H-covered Ge(111) with one adatom bound to each topmost Ge, etch step (*Ge)SiCl3 + HF(g) → *GeH + SiCl3F(g) (HF breaking the last Si-Ge back bond), 1.25 nm² slab model
functional: HSE06-D3(BJ)//r2SCAN+rVV10 with a ωB97M-V cluster correction
remark: not checked against measurements
ΔE$_{ads}$ prior to reaction (< 0 when bound): -0.18 eV
relative energy of the separated products (separated reactants = 0): -0.72 eV
reaction energy before product desorption (relative to isolated reactants): -1.02 eV
desorption energy E$_{des}$ of the volatile product: 0.31 eV

α-cristobalite SiO$_{2}$(101) slab with 4.9 single Si–OH groups per square nanometer of surface, reaction O-H* + SiHMe(OEt)2 → O-SiHMe(OEt)* + EtOH (first ligand exchange), lateral cell size 1.63 nm²
functional: rev-vdW-DF2//r2SCAN+rVV10
remark: not checked against measurements
ΔE$_{ads}$ of the pre-reaction complex (negative when bound): -0.99 eV
ΔE from infinitely separated reactants to infinitely separated products: -0.55 eV
E(separated products) − E(separated reactants) at the best site found: -0.63 eV
reaction energy ΔE$_{r}$ before product desorption, referenced to the separated reactants: -0.97 eV
E$_{des}$ of the gas-phase product: 0.42 eV